## GeN2Zn (space group R-3m)
HLE17 results
hole effective mass (harmonic mean over directions): 0.749 m_e

## Ag3FrS2 (space group P-3m1)
r2SCAN meta-GGA results
hole effective mass (harmonic mean over directions): 0.642 m_e

## CsKO2Pd (space group C2/m)
r2SCAN meta-GGA results
remark: doubtful
hole effective mass (harmonic mean over directions): 1.763 m_e

## BiInS4Zn (space group Imma)
DFT (PBEsol) results
remark: doubtful
hole effective mass (harmonic mean over directions): 0.765 m_e

## Ag2CaSSe3Si (space group Cm)
BEEF-vdW results
remark: doubtful
hole effective mass (harmonic mean over directions): 0.760 m_e

## MgMoO4 (space group P21/c)
BEEF-vdW results
remark: doubtful
hole effective mass (harmonic mean over directions): 3.837 m_e

## Ca2O5Zn3 (space group R3m)
mBJ results
hole effective mass (harmonic mean over directions): 1.742 m_e

## ordered Hg0.2Zn0.8S0.6Te0.4 (space group Imm2)
TASK results
hole effective mass (harmonic mean over directions): 0.523 m_e